DFT results

At the r²SCAN+rVV10 level, S(ads) on bare p(2×2) Si(100) with buckled Si–Si dimers (coverage 0.85 per nm²) shows a shortest bond from adsorbate S to surface Si of 2.15 Å.
At the r2SCAN level, an iron interstitial (Fe_i) in 4H-carborundum (net spin 3 μB at charge +1 and 2 μB at charge 0, in a metastable form at charge +1) (remark: such energies were too low in their lab check) shows a vertical emission energy if radiative (electron capture at charge +1) of 1.22 eV, a vertical photoionization energy (electron release from charge 0) of 1.89 eV, a vertical emission energy if radiative (hole capture at charge 0) of 0.72 eV and a vertical photoionization energy (hole release from charge +1) of 1.39 eV.
According to LAK on r²SCAN geometries, an In atom (bonded to 6 O at 2.09 to 2.34 Å) in InGaZnO4 in the amorphous phase (defect-free, quenched sample 6) (remark: such values missed their lab check, which had only other elements; a learned potential made the glass) has a quadrupole coupling C_Q of ¹¹⁵In of -180 MHz.
At the PBEsol ΔSCF on r²SCAN+rVV10 geometries level, a C atom (bonded to H and 2 C, and to 2 Mo of the surface) of intact adsorbed hexafluoroacetylacetone (enol) on clean Mo(110) (coverage 0.89 per nm²) (remark: its lab check passed, but had no case like this) shows a core-level C 1s binding energy (from the Fermi level, calibrated to one measured line) of 284.64 eV.
According to harmonic transition-state theory on r²SCAN+rVV10//rev-vdW-DF2, the decomposition of surface-bound CoH(PF3) to surface-bound Co(PF3) and hydrogen adatom on Co(0001) (remark: the same calculation in rev-vdW-DF2 missed its lab check on barriers; a ligand is bound by another atom than usual) has a log10 of the forward rate constant in s⁻¹ (200 °C) of 12.7, a log10 of the forward rate constant in s⁻¹ (300 °C) of 12.8 and a log10 of the forward rate constant in s⁻¹ (400 °C) of 12.9.
At the transition-state theory on rev-vdW-DF2//r²SCAN+rVV10 level, the reaction O-H* + MoO2Cl2 → O-MoO2Cl* + HCl at a full inhibitor layer of bis(dimethylamino)dimethylsilane (bound by SiMe2(NMe2)2 + H* → SiC4H12N* + C2H7N; 2.0 per nm²) on (0001) surface of β-Si3N4 with 6.0 OH and 6.0 NH groups per square nanometre (1.50 nm² cell, gas at 10 Pa) (remark: not checked against measurements; an unconfirmed saddle; the slab has a lower form; with estimated vibrations) shows a log10 of the net rate per site in s⁻¹, ignoring competing reactions (250 °C) of -13.3, a log10 of the net rate per site in s⁻¹, ignoring competing reactions (400 °C) of -10.7 and a log10 of the net rate per site in s⁻¹, ignoring competing reactions (550 °C) of -9.0.
According to HSE06 ΔSCF on r²SCAN+rVV10 geometries, a Si atom (in Cl4H2NSi2; bonded to N, Cl and Si, and to O of the surface) of the adsorbed product of the step O-Si(SiCl3)Cl2* + NH3 → O-Si(SiCl3)Cl(NH2)* + HCl (earlier: Si2Cl6 binds at O-H and loses Cl as HCl; SiCl3 = trichlorosilyl) on α-cristobalite SiO2(101) with 4.9 single silanols per nm² (coverage 0.61 per nm²) (remark: not checked against measurements; the product may have lower forms) has a core-level Si 2p3/2 binding-energy shift (relative to Si bonded to 3 Cl and Si in gaseous Si2Cl6) of -1.03 eV.
According to HSE06, a phosphorus dopant on a silicon site (P_Si) in sinoite (disilicon dinitride oxide) (charge 0, spin 1/2, about C1 symmetry, nucleus: N with 2 Si at 1.71 Å and 1 P at 1.81 Å, 1.81 Å from the atom with the most spin) (remark: this charge is never the stable one) has a net p spin on the atom (in its PAW sphere) of 0.125 electrons.
According to ωB97M-V/C-PCM//B3LYP-D4 with no outer waters, the displacement of H2O from [VOF3(H2O)]⁻ by F⁻ to form [VOF4]²⁻ in water (remark: the same calculation in ωB97M-V/SMD missed its lab check) has a log10 of the binding constant at 25 °C of 10.8.
At the HSE06 level, a potassium interstitial (K_i) in zinc-blende indium(III) arsenide (with the pure elements as reservoirs) (remark: a lower state may be missing; not checked against measurements) shows a formation energy with Fermi level in mid gap of 0.88 eV, a most stable charge with Fermi level in mid gap of 1 e and a formation energy with Fermi level at valence band top (charge +1) of 0.67 eV.
According to r²SCAN on PBEsol geometries, Si lattice sites left vacant at random in cobalt disilicide (CoSi2) (space group Fm-3m, cubic) (5.8 per 100 lattice sites, or 9% of the Si sites) has a density of states at the Fermi level of 0.36 states/(eV atom).
According to r²SCAN + T-matrix and Boltzmann transport, a ruthenium dopant on an aluminum site (Ru_Al) in wurtzite aluminium nitride (space group P63mc, hexagonal) (charge +1, no free-carrier scattering, 1e20 defects/cm³) (remark: this method missed its lab check on dopants that give free carriers) has a mean phonon-defect scattering rate from the mass change alone (2 THz) of 1.1 ns⁻¹, a mean phonon-defect scattering rate from the mass change alone (3 THz) of 8.9 ns⁻¹, a mean phonon-defect scattering rate from the mass change alone (4 THz) of 64 ns⁻¹, a mean phonon-defect scattering rate from the mass change alone (6 THz) of 180 ns⁻¹, a mean phonon-defect scattering rate from the mass change alone (8 THz) of 59 ns⁻¹ and a mean phonon-defect scattering rate from the mass change alone (12 THz) of 65 ns⁻¹.